Ti2Ag3AuGa2 (space group P4mm, no. 99) | HSE06 | formation energy: -0.08 eV/atom
NiSe2V2O10 (space group P-1, no. 2), neutral native Ni interstitial (Ni_i), 30-atom supercell | SCAN+rVV10 (remark: doubtful: the moment doesn't fit the electron count, so bands are partly filled on this k-mesh) | calculated largest energy gap near the Fermi level: 0.486 eV | calculated occupied-unoccupied gap: 0.000 eV
NbCuAl (space group I4mm, no. 107) | optB88-vdW | N(E) within ~0.4 eV of EF: 0.407 states/eV per atom
CsLiHgTe2 (space group I-4m2, no. 119), Mn incorporated on the Li sublattice (Mn_Li), 1 of 5 replaced | r2SCAN+rVV10 | energy of substitution: 1.85 eV
Rb4KI5(100) slab (space group I4/mmm, no. 139), slab thickness = 10.2 Å | HSE06 | calculated direct band gap: 4.348 eV
Pt5Cu7 (space group C2/m, no. 12) | PET-OMat-S (machine-learned potential) | lowest ω_opt(Γ) (< 0 if imaginary): 70.26 cm^-1
Mg5Y(101) slab (space group P4/mmm, no. 123), slab thickness = 6.7 Å | LDA | E_vac − EF: 3.72 eV
Ca3Ga2O6 (space group I4/mmm, no. 139), N incorporated on the O sublattice (N_O) (2-fold site), dopant: N, 4.17% | r2SCAN+D3(BJ)-ATM | net spin magnetisation per cell: 1 Bohr magnetons | largest single-site spin moment (m_max): 0.646 Bohr magnetons
Ba4AgIn(101) slab (space group P4/mmm, no. 123), slab thickness = 15.9 Å | PBEsol | E_vac − EF: 2.28 eV
SnSi3C (space group Cm, no. 8) | r2SCAN | N(E) within ~0.4 eV of EF: 0.246 states/eV per atom
MnCo4(110) slab (space group I4/m, no. 87), slab thickness = 11.6 Å | r2SCAN | magnetic moment: 2.20 μ_B/atom
HgZn3S3Te (space group R3m, no. 160), neutral Zn vacancy (V_Zn) (site 2 of 3), relative to the pure elements, supercell of 32 atoms | r2SCAN (remark: doubtful) | defect formation enthalpy ΔHf: 1.61 eV